Relaxed structures from a DFT study of a free-standing (100) film of 4 cation layers cut from polar orthorhombic (Pca21) Hf0.5Zr0.5O2; polar axis c, Hf and Zr in alternate planes, with 2 × (O replaced by 2 F) on each face per 26 Å² cell

They can include metastable forms, forms that only their symmetry keeps from distorting, and reference structures, such as a clean host or a free molecule. Many lattices were held, and may come from another functional. Learned potentials proposed many of the starting structures, and made any amorphous part.

A film (8 F, 4 Hf, 12 O and 4 Zr atoms), relaxed in r2SCAN+rVV10:
28
Lattice="5.0387 0 0 0 5.0614 0 0 0 25" pbc="T T F"
F 0.44 3.368 7.014
F 2.677 2.319 7.81
F 2.973 4.857 7.843
F 0.424 0.576 8.371
Zr 1.345 3.679 8.648
Hf 3.66 1.165 9.202
O 4.717 2.99 9.617
O 2.271 4.957 10.231
O 2.348 2.41 10.332
O 4.665 0.478 10.874
Zr 3.699 3.679 11.396
Hf 1.364 1.134 11.753
O 0.365 2.96 12.281
O 2.731 4.937 12.845
O 2.745 2.408 12.937
O 0.364 0.437 13.449
Zr 1.349 3.639 14.033
Hf 3.673 1.118 14.357
O 4.674 2.955 14.997
O 2.242 2.268 15.495
O 2.395 4.825 15.509
O 4.791 0.399 15.917
Zr 3.863 3.773 16.734
Hf 1.404 1.071 16.951
F 4.912 2.211 17.682
F 2.406 2.682 17.907
F 2.9 0.161 17.982
F 0.418 4.56 17.986
